First-principles data

Q: What does AM05 give for a neutral Yb vacancy in YbCu4In in F-43m (24-atom cell, from the pure elements) (remark: doubtful: it includes the strain energy of another functional's geometry)?
A: The defect formation energy is 3.07 eV.

Task: estimate the PBEsol result for a neutral vacant Ga site (next to 4 As) in ordered In0.5Ga0.5As0.75Sb0.25 in Pmm2 (supercell size: 32 atoms, reference: pure elements) (remark: doubtful).
Answer: defect formation energy 2.44 eV

Q: What does HSE06 give for neutral interstitial Ba in ordered Ba0.75Ca0.25Te in P2/c (supercell size: 32 atoms, reference: pure elements) (remark: doubtful: it includes the strain energy of another functional's geometry)?
A: The defect formation energy is 1.89 eV.

Q: What does PBEsol give for neutral antisite Mo on the Pt sublattice in Mo6PtNi in P4/mmm (supercell size: 32 atoms, reference: pure elements)?
A: The defect formation energy is 2.35 eV.

Q: What does r2SCAN give for a neutral vacant S site (site 4 of 4) in KV5S8 in C2/m (supercell size: 28 atoms, reference: pure elements) (remark: doubtful: the cell, or its vacuum, may be too small for this result)?
A: The defect formation energy is 2.47 eV.

Task: estimate the MACE-MPA-0+D3(BJ) (machine-learned potential) result for a neutral Al vacancy (site 3 of 3) in Ga3Al3P4As2 in Pm (24-atom cell, from the pure elements).
Answer: defect formation energy 3.59 eV

Q: What does PBEsol give for neutral antisite Ta on the Ir sublattice in MgTaIr2 in P4/mmm (supercell size: 32 atoms, reference: pure elements)?
A: The defect formation energy is 2.12 eV.

Q: What does vdW-DF2 give for a neutral Cs vacancy in CsLaIn2Br6 in R3 (40-atom cell, from the pure elements) (remark: doubtful: it includes the strain energy of another functional's geometry)?
A: The defect formation energy is 4.31 eV.

Q: What does HSE06 give for a neutral Te vacancy in KBiSTe in R3m (28-atom cell, from the pure elements) (remark: doubtful: it includes the strain energy of another functional's geometry)?
A: The defect formation energy is 1.76 eV.

Task: estimate the HSE06 result for a neutral interstitial C atom in BaIr in P63/mmc (supercell size: 32 atoms, chemical potential limit: Ba-rich) (remark: doubtful: it includes the strain energy of another functional's geometry).
Answer: defect formation energy 1.03 eV

Q: What does r2SCAN give for a neutral V vacancy in Ag2AuVS4 in I-42m (32-atom cell, from the pure elements)?
A: The defect formation energy is 5.45 eV.

Task: estimate the SevenNet-l3i5 (machine-learned potential) result for a neutral C interstitial in Ta6Mo5Co in Immm (24-atom cell, from the pure elements).
Answer: defect formation energy -0.26 eV

Q: What does MS-B86bl give for a neutral vacant Hf site (site 1 of 3) in Hf3Zr3CN5 in P3m1 (supercell size: 36 atoms, reference: pure elements) (remark: doubtful: it includes the strain energy of another functional's geometry)?
A: The defect formation energy is 3.06 eV.

Task: estimate the r2SCAN+rVV10 result for a neutral W vacancy (site 2 of 2) in TaNbW2Co12 in P3m1 (48-atom cell, from the pure elements) (remark: doubtful: it includes the strain energy of another functional's geometry).
Answer: defect formation energy 1.82 eV

Q: What does BEEF-vdW give for a neutral Hf-on-Mo antisite in HfTiMoSi6 in P2 (36-atom cell, from the pure elements) (remark: doubtful: it includes the strain energy of another functional's geometry)?
A: The defect formation energy is 0.22 eV.

Q: What does HSE06 give for neutral antisite Hf on the Mo sublattice in Hf5MoN6 in P-6m2 (supercell size: 48 atoms, reference: pure elements) (remark: doubtful: it includes the strain energy of another functional's geometry)?
A: The defect formation energy is -5.18 eV.